Calculated properties

interstitial silicon within the layer of free-standing single-layer 2H-MoTe2; rev-vdW-DF2 (remark: not checked against measurements); binding energy of the free neutral atom to the sheet (positive if bound) 3.44 eV
substitutional Pd on one Al site 5.8 Å below the Al-terminated RuAl(100) surface; r2SCAN+rVV10 on rescaled rev-vdW-DF2 geometries (remark: the same calculation in rev-vdW-DF2 missed its lab check on pure metals); substitution energy E_sub (Pd on the Al site, elemental solid reference states) 2.50 eV
interstitial H in amorphous In-Ga-Zn oxide (In:Ga:Zn = 5:1:6), 162-atom sample no. 4; HSE06 (relaxed in HSE06) + transition-state theory with r2SCAN prefactors (remark: a learned potential made the glass; the activation energy is too high, to judge by measurements); base-10 logarithm of the defect diffusivity in cm²/s at 100 °C in the +1 charge state -15.1; base-10 logarithm of the defect diffusivity in cm²/s at 200 °C in the +1 charge state -12.2; base-10 logarithm of the defect diffusivity in cm²/s at 300 °C in the +1 charge state -10.3; base-10 logarithm of the defect diffusivity in cm²/s at 400 °C in the +1 charge state -9.0
TiO2 (anatase), film with -3% equibiaxial strain in the (001) plane, I41/amd symmetry, undistorted anatase axes ordered a ≤ b; PBEsol on r2SCAN+rVV10 geometries (remark: not checked against measurements); avg. Ti Born effective charge (BEC, aa component) 6.54 e; mean Ti BEC along b 6.54 e; average dynamical effective charge of titanium in the c direction 5.47 e; avg. O Born effective charge (BEC, aa component) -3.27 e; mean O BEC along b -3.27 e; average dynamical effective charge of oxygen in the c direction -2.74 e
amorphous InGaZnO4 generated with a cooling rate of 3 K/ps, Ga atom (bonded to 4 O; 3.90 Å from the defect) at interstitial H (charge -1; as a hydroxyl; nearest metals Ga at 2.5 Å, Zn at 2.5 Å, In at 2.6 Å, In at 2.6 Å and Zn at 3.3 Å); r2SCAN meta-GGA (remark: not checked against measurements; a learned potential made the glass; it may ionize in a larger cell; metals trap two of the electrons, and in HSE06 such forms are almost never as stable as charge +1; without the cell's charged background, about 0.2 eV higher per unit of positive charge; with the core hole its sign may differ); Ga 1s binding energy shift in the initial-state approximation, relative to the Ga mean in the pristine film -0.16 eV; initial-state ΔBE(Ga 1s) vs. the same atom without the defect -0.01 eV
the gas-phase dissociative electron attachment e⁻ + RuH(CO)3 → Ru(CO)3⁻ + H; r2SCAN-D4//ωB97X-D3(BJ) (remark: not checked against measurements); reaction threshold energy from thermochemistry at 0 K 0.58 eV
aqueous conversion of [Fe(C3H4N2)(H2O)5]²⁺ (octahedral, quintet, ligand bound by 1 ring N, protonated at ring N) to [Fe(C3H4N2)(H2O)6]²⁺ (pentagonal bipyramidal, quintet, ligand bound by 1 ring N, protonated at ring N), balanced by liquid water; ligand, in any protonation state: imidazole; PBE0-D3(BJ)/SMD//B3LYP-D4 with no outer waters (remark: not checked against measurements); standard Gibbs free energy change at 25 °C 34.8 kJ mol⁻¹
aqueous [Ni(C4H3O6)(H2O)3]⁻, octahedral, triplet, ligand bound by 1 alcohol O and 2 carboxyl O, protonated at alcohol O; ligand, in any protonation state: L-tartrate; B3LYP-D4/C-PCM with no outer waters; bond length from Ni to the ligand's alcohol O 1.980 Å; smallest bond length r(Ni–O) to a ligand carboxyl group 2.062 Å; length of the longest nickel–carboxyl oxygen bond 2.083 Å; length of the shortest Ni–OH₂ bond 2.133 Å; longest Ni–O(H2O) bond 2.142 Å
the gas-phase ion-pair formation e⁻ + MoCl5(NH2) → MoCl4(NH2)⁺ + Cl⁻ + e⁻; r2SCAN-D4//ωB97X-D3(BJ) (remark: not checked against measurements); reaction threshold energy from thermochemistry at 0 K 6.54 eV
gas-phase dissociative electron attachment e⁻ + Al(iPr)Cl → Al(iPr) + Cl⁻; CCSD(T)//ωB97X-D3(BJ) (remark: not checked against measurements); reaction threshold energy from thermochemistry at 0 K 0.10 eV
the aqueous cleavage of the Ge-Si bond of Ge(SiH3)(OH)2-SiH3 (a cluster model of SiGe) by HF2⁻ with NH4⁺, 3 further explicit waters, etchant at 1 mol/L, its parts already together, associative path; ωB97M-V/SMD//B3LYP-D4 (remark: this method missed its lab check); electronic energy of the post-reactive complex measured from the reactants at infinite separation -88.0 kJ mol⁻¹
the reaction Rh(CH3)Cl2* → RhCl2* + CH3* on Al/Rh-terminated RhAl(110); harmonic transition-state theory on r2SCAN+rVV10//rev-vdW-DF2 (remark: the same calculation in rev-vdW-DF2 missed its lab check on barriers); base-10 logarithm of the forward reaction rate constant in s⁻¹ at 200 °C 6.0; base-10 logarithm of the forward reaction rate constant in s⁻¹ at 300 °C 7.1; base-10 logarithm of the forward reaction rate constant in s⁻¹ at 400 °C 7.9; log10 k_b (s⁻¹ per site, unit coverages) at 300 °C 3.8
wet-etch step in which H3PO4 in water breaks the Ge-Si bond of the SiGe cluster model GeH2(SiH3)-SiH3, direct reaction in 1 M etchant without forming an adduct, 3 extra explicit solvent waters; B3LYP-D4/C-PCM (remark: this method missed its lab check; ωB97M-V's barriers for Ge and SiGe are far above those from measured etch rates); ΔG(lower → upper point) at T = 25 °C using the barrier-determining pair from ωB97M-V 190.6 kJ mol⁻¹
zinc-blende GeSi (F-43m), Ga on Si's site, ordered model, charge -1, no free-carrier scattering, 1e20 defects/cm³; PBEsol (partly with r2SCAN force constants) + T-matrix and Boltzmann transport (remark: the same calculation in r2SCAN missed its lab check on dopants that give free carriers; the real, disordered material conducts heat much less well); 300 K lattice thermal conductivity with phonon MFPs boundary-limited to 20 nm 8.10 W m-1 K-1; 300 K lattice thermal conductivity with phonon MFPs boundary-limited to 100 nm 17.8 W m-1 K-1; 300 K lattice thermal conductivity with phonon MFPs boundary-limited to 1000 nm 35.2 W m-1 K-1
wurtzite AlN doped with Sc (25% of all cation sites), with the dopants restricted to alternating c-planes, no applied stress or strain, Al36Sc12N48 cell, mono-domain; DFT-LDA; elastic tensor component C11 327 GPa; elastic tensor component C12 145 GPa; elastic tensor component C13 133 GPa; elastic tensor component C33 254 GPa; elastic tensor component C44 93 GPa
gas-phase dissociative ionization e⁻ + SeH(NEtMe) → Se(NEtMe)⁺ + H + 2 e⁻; CCSD(T)//ωB97X-D3(BJ) (remark: not checked against measurements); reaction threshold energy from thermochemistry at 0 K 10.23 eV